First-principles data

Within hybrid DFT (HSE06), a (11-20) slab of RbCaCO3F [P-6m2] (5.1 Å slab) is found to have an average distance from each atom to its closest neighbor of 1.798 Å, a slab thickness d between the centres of the outermost atoms of 4.391 Å and a separation of the closest pair of atoms of 1.254 Å.
Within DFT (r2SCAN), the (10-10) surface of YbPdPb [P-62m] (13.5 Å film) is found to have an average distance from each atom to its closest neighbor of 2.884 Å, a slab thickness d between the centres of the outermost atoms of 11.90 Å and a separation of the closest pair of atoms of 2.813 Å.
Within DFT (PBEsol), a (100) slab of NaNpCO5 [Pmn21] (7.3 Å slab) is found to have an average distance from each atom to its closest neighbor of 1.596 Å, a slab thickness d between the centres of the outermost atoms of 7.119 Å and a separation of the closest pair of atoms of 1.257 Å.
A (11-20) slab of La2AsSb [P63/mmc] (4.4 Å slab) was studied in DFT (r2SCAN), where its average distance from each atom to its closest neighbor equals 2.944 Å, its slab thickness d between the centres of the outermost atoms equals 2.360 Å and its separation of the closest pair of atoms equals 2.869 Å.
Within DFT (r2SCAN), a (010) slab of CaRhBi [Pnma] (9.3 Å slab) is found to have an average distance from each atom to its closest neighbor of 2.737 Å, a slab thickness d between the centres of the outermost atoms of 7.794 Å and a separation of the closest pair of atoms of 2.615 Å.
Within hybrid DFT (HSE06), a (110) slab of Lu2Ge2O7 [C2/m] (16.1 Å slab) is found to have an average distance from each atom to its closest neighbor of 1.822 Å, a slab thickness d between the centres of the outermost atoms of 15.22 Å and a separation of the closest pair of atoms of 1.726 Å.
A slab model of the (101) surface of Zr4GaSi (approximately 8 Å thick, indexed in the ordered unit cell, with Cd on the outermost Ga sites) was studied in DFT (PBEsol), where its average distance from each atom to its closest neighbor equals 2.743 Å, its thickness between the outermost atoms equals 7.118 Å and its nearest-neighbor distance between a substituted site and the rest of the film equals 2.962 Å.
Within hybrid DFT (HSE06), a (010) slab of RbAu2PSe4 [I222] (4.0 Å slab) is found to have an average distance from each atom to its closest neighbor of 2.465 Å, a slab thickness d between the centres of the outermost atoms of 2.710 Å and a separation of the closest pair of atoms of 2.235 Å.